Calculated properties

r2SCAN meta-GGA predicts that tetragonal Al₄Au₄Ba(001) surface (space group I4/m) has a surface energy of 0.9 J/m2.
r2SCAN meta-GGA gives rhombohedral Ga₂Sr₃O₆(01-12) surface (space group R-3) a surface energy of 1.1 J/m2.
r2SCAN meta-GGA predicts that orthorhombic Ga₃Ni₄Sc₂(110) surface (space group Cmce) (spin polarisation off) has a surface energy of 1.6 J/m2.
r2SCAN meta-GGA gives the (20-25) surface of Y2W2O7 (space group R3m) a surface energy of 0.9 J/m2.
r2SCAN meta-GGA gives tetragonal Ir₅Ta₄(100) surface (space group I4/mmm) a surface energy of 3.0 J/m2.
r2SCAN meta-GGA predicts that the (511) surface of Pt8Si2B (space group C2/m) has a surface energy of 1.7 J/m2.
r2SCAN+rVV10 gives the (102) surface of Ga2SnTe (space group I-42d) a surface energy of 0.7 J/m2.
r2SCAN meta-GGA predicts that orthorhombic AlCuTa(113) surface (space group Amm2) has a surface energy of 2.5 J/m2.
r2SCAN meta-GGA predicts that orthorhombic Sn₂Ti₃O₁₀(100) surface (space group Cmm2) has a surface energy of 0.8 J/m2.
r2SCAN meta-GGA gives trigonal FeMn₄Ge₃(0001) surface (space group P-31m) a surface energy of 1.3 J/m2.
r2SCAN+U gives orthorhombic Mo₂FeTlO₈(101) surface (space group Pnma) a surface energy of 0.2 J/m2.
r2SCAN meta-GGA gives orthorhombic Ni₃Sr₂Ge₅(321) surface (space group Ibam) (spin polarisation off) a surface energy of 1.0 J/m2.
r2SCAN meta-GGA predicts that the (31-1) surface of Ti2Mo2C3 (space group C2/m) has a surface energy of 2.0 J/m2.
r2SCAN meta-GGA predicts that tetragonal ordered Sn₀.₅Ge₀.₅O₂(101) surface (space group I-4) (remark: may be polar) has a surface energy of 1.4 J/m2.
r2SCAN+rVV10 gives tetragonal In₂Se₂S(101) surface (space group I4₁md) a surface energy of 0.5 J/m2.
r2SCAN meta-GGA gives tetragonal Al₄ZnNi(111) surface (space group I4₁/amd) (spin polarisation off) a surface energy of 1.4 J/m2.
r2SCAN meta-GGA predicts that cubic GaAuBa(210) surface (space group P2₁3) has a surface energy of 0.8 J/m2.
r2SCAN meta-GGA predicts that tetragonal Mg₅Sc₄Ho(001) surface (space group P4/mmm) has a surface energy of 1.1 J/m2.
r2SCAN meta-GGA predicts that monoclinic Sb₅Se(10-1) surface (space group Cm) has a surface energy of 0.2 J/m2.
r2SCAN meta-GGA predicts that the (301) surface of LiZnPO4 (space group Pna21) (remark: may be polar) has a surface energy of 0.8 J/m2.
r2SCAN meta-GGA gives the (10-1) surface of monoclinic Sr₃Al₂O₆ (tristrontium aluminate) (space group P2₁) a surface energy of 1.0 J/m2.
r2SCAN+rVV10 predicts that hexagonal GaV₅C₂(10-10) surface (space group P6₃/mmc) has a surface energy of 2.9 J/m2.
r2SCAN+rVV10 gives tetragonal ordered AlSb₀.₅As₀.₅(112) surface (space group P-4m2) a surface energy of 0.8 J/m2.
r2SCAN+U predicts that orthorhombic Ni₃O₅H₄(001) surface (space group Pnma) has a surface energy of 0.4 J/m2.
r2SCAN+rVV10 gives orthorhombic PbHg₅(032) surface (space group Pmmn) a surface energy of 0.5 J/m2.
r2SCAN meta-GGA predicts that orthorhombic MoNbC(111) surface (space group Fdd2) has a surface energy of 2.9 J/m2.
r2SCAN meta-GGA gives orthorhombic Mg₄La₃Si₄(114) surface (space group Immm) a surface energy of 1.0 J/m2.
r2SCAN meta-GGA predicts that the (10-14) surface of RbLuO2 (space group R-3m) has a surface energy of 0.6 J/m2.
r2SCAN meta-GGA predicts that cubic PdWTi₂(111) surface (space group Fm-3m) has a surface energy of 2.6 J/m2.
r2SCAN meta-GGA predicts that trigonal Cu₂YP₂(0001) surface (space group P-3m1) has a surface energy of 0.7 J/m2.
r2SCAN meta-GGA gives the (101) surface of tetragonal ZnIn₂Se₄ (zinc indium selenide) (space group I-4) a surface energy of 0.6 J/m2.
r2SCAN meta-GGA predicts that rhombohedral Fe₇Sc₃B₂(10-14) surface (space group R-3m) has a surface energy of 2.4 J/m2.